monoclinic K2S2O4ClF (space group Pm), -2% axial strain in the [100] direction by PBEsol (remark: doubtful) → mean electron mass 0.44 electron masses
tetragonal Hf2CaSrO6 (space group P4/mmm) by PBEsol → mean electron mass 0.47 electron masses
monoclinic GaInZnTe4 (space group C2), (001) in-plane biaxial strain of +3% by WC → mean electron mass 0.09 electron masses
cubic KCsTeCl6 (space group F-43m), +1% axial strain in the [110] direction by PBE (remark: doubtful) → mean electron mass 0.68 electron masses